Crystal, Space group, Method, Result
Sn2Rb3Br4Cl3, Imm2, r2SCAN+rVV10, distance to the next valence band 0.31 eV
Mg2Te2O7, Cm, r2SCAN, electron mass (at 2° from the normal to the ab plane) 0.85 m_e; electron mass (along b) 1.7 m_e; electron mass (at 2° from a) 1.9 m_e
C9H10ClNO2, P-1, r2SCAN+rVV10, hole mass (at 18° from [1−10]) 5.7 m_e; hole mass (at 9° from [110]) 13 m_e
Al2Ag3Ca, P6/mmm, r2SCAN, mean Bader basin volume (Ca) 15.1 Å³; mean Bader basin volume (Ag) 25.3 Å³; mean Bader basin volume (Al) 13.5 Å³
WRh5Ir4, P1, r2SCAN, mean Bader basin volume (W) 12.4 Å³; mean Bader basin volume (Rh) 13.6 Å³; mean Bader basin volume (Ir) 15.1 Å³
ZrRb2Te3, P2_1/c, r2SCAN+rVV10, electron mass (along c) 0.23 m_e; electron mass (along b) 1.6 m_e; electron mass (normal to the bc plane) 12 m_e
Cu2Sc2P3, C2/m, r2SCAN, plasma frequency 1.26 eV; rms Fermi velocity 3.48 ×10⁵ m/s; resistivity times mean free path 120 ×10⁻¹⁶ Ω m²; lowest plasma frequency 0.95 eV; highest plasma frequency 1.53 eV; resistivity times mean free path along best axis 85.5 ×10⁻¹⁶ Ω m²
FePt3Cu2, Cmmm, r2SCAN, nearest neighbours (Fe–Pt) 2.61 Å; nearest neighbours (Pt–Cu) 2.63 Å